Compound & Symmetry & Case & Method & Remark & Result \\
\hline
Ca$_2$Pd$_6$Ga (001) surface & C2/m, No. 12 & film 17.6 angstroms in thickness & MS-PBEl & - & DOS within ~0.2 eV of E$_F$ 0.409 states/eV per atom \\
La3HfBi5 & P63/mcm & Sr substituting for La, 1 in 12 & HSE & - & substitution energy 0.73 eV \\
Rb2TeBr4I2 & I4/m & - & HSE & - & calculated energy band gap 2.47 eV \\
Hf4MnFe3 & P4/mmm & - & GGA-PBEsol & - & lowest Γ-point phonon frequency excluding acoustic modes (imaginary reported as negative) 56.13 1/cm \\
MgRu2Al3 & P4/mmm & - & HSE & - & calculated energy band gap 0.00 eV \\
Ca3PtAl3Sn2 & P-62m & (10-10) surface, 6.3 Å film & PET-MAD-S 1.6 (machine-learned potential) & - & surface energy σ 0.96 J/m2 \\
SrCa4Au2 & - & (001) film, about 8 Å thick (on the ordered crystal's own axes), with Y for the outermost Ca & AM05 & - & DOS within ~0.2 eV of E$_F$ 1.106 states/eV per atom \\
Cd$_4$ZnO$_5$ & R3m, No. 160 & - & MACE-MPA-0 (machine-learned potential) & - & bulk modulus B 93 GPa \\
TaW2SnS8 & - & Se substituting for S (next to 3 W) in a sheet, 1 in 32 & WC & - & DOS within ~0.4 eV of E$_F$ 0.314 states/eV per atom \\
TaPtIn & F$\bar{4}$3m, No. 216 & - & DD-r2SCANH & - & calculated energy band gap 1.48 eV \\
W$_4$MoS$_6$Te$_4$ & Cm, No. 8 & - & rVV10 & - & bulk modulus B 46 GPa \\
NaRuBi$_2$O$_6$ & R3, No. 146 & S$_\text{O}$ (3-fold site), 1 of 18 replaced & HSE & - & DOS within ~0.4 eV of E$_F$ 0.290 states/eV per atom \\
HgZn$_4$S$_5$ & I$\bar{4}$, No. 82 & neutral Hg$_\text{S}$ (next to 4 Zn), 30-atom cell, μ$_i$ = μ$_i$(pure element) & r2SCAN+D4 & - & ΔE$_f$ 5.17 eV \\
Ca$_2$RhPdSn$_4$ & Amm2, No. 38 & neutral Rh$_\text{Sn}$ (next to 5 Ca, 2 Pd, 1 Rh and 4 Sn), 32-atom cell, μ$_i$ = μ$_i$(pure element) & optB88-vdW & doubtful: it includes the strain energy of another functional's geometry & ΔE$_f$ 0.49 eV \\
neptunium nitride (001) surface & Fm$\bar{3}$m, No. 225 & film 4.8 angstroms in thickness & HISS & doubtful: the cells may be in different spin or electronic states, so their differences needn't come from the stated change & net magnetic moment μ 1.98 μ_B/atom \\
In$_2$AlP$_2$As & P3m1, No. 156 & Zn$_\text{In}$ (site 1 of 4), 1 of 16 replaced & HSE & - & calculated widest band gap in the vicinity of the Fermi level 1.323 eV; calculated occupied-unoccupied gap 0.000 eV \\
PtPdTe2Se2 & P21/c & - & GGA-PBEsol & without LO-TO splitting & highest Γ-point phonon frequency 194 1/cm \\
V$_4$W$_3$ & I4/mmm, No. 139 & - & HSE & - & calculated energy band gap 0.00 eV \\
Y8GaSb3Te4 & R-3m & Pb substituting for Sb, 1 in 6 & vdW-DF3-opt2 & - & DOS within ~0.4 eV of E$_F$ 0.318 states/eV per atom \\
Co$_7$NiB$_8$ & Pm, No. 6 & neutral V$_\text{Co}$ (site 6 of 7), 32-atom simulation cell & GGA-PBEsol & - & DOS within ~0.4 eV of E$_F$ 0.375 states/eV per atom \\
HfZr$_2$Se$_2$Te$_4$ & Cm, No. 8 & ultrathin sheet, 1 ML & r²SCAN & - & CBM depth below vacuum 4.88 eV \\
Sr$_3$TaTi$_2$O$_9$ & P$\bar{3}$m1, No. 164 & neutral V$_\text{O}$ (next to 2 Ti), 30-atom cell, μ$_i$ = μ$_i$(pure element) & r²SCAN & - & ΔE$_f$ 6.70 eV \\
ScInSe$_2$ & R3m, No. 160 & P$_\text{Se}$ (site 2 of 2), 1 of 14 replaced & LAK & doubtful: it includes the strain energy of another functional's geometry & substitution energy 1.49 eV \\
Nb$_4$MnFe$_3$ & Im$\bar{3}$m, No. 229 & - & HSE & - & calculated energy band gap 0.00 eV \\